First-principles data

r2SCAN+rVV10 gives the reaction Ru(CO)3(tmm·H)* + H2 → RuH(CO)3* + tmm·H2 on amorphous Ta2O5 with 4.7 OH per nm², carrying the product of O-H* + Ru(tmm)(CO)3 → O-Ru(CO)3(tmm·H)* (1.27 nm² cell) (remark: one patch of a glass that a learned potential made; the slab has a lower form) a length of the new Ru-H bond in the product of 1.60 Å.